DFT results

compound & symmetry & theory & calculated band gap [eV] \\
\hline
ZrMn2BC & Cmcm, #63 & DFT-r2SCAN & 0.0 \\